Calculated properties

Calculations on the (001) facet of W-Ir compound WIr8 in I4/mmm (3.8 Å film) with DFT-HSE06 (remark: doubtful: it includes the strain energy of another functional's geometry) yield a surface energy per unit area of 3.5 J/m2.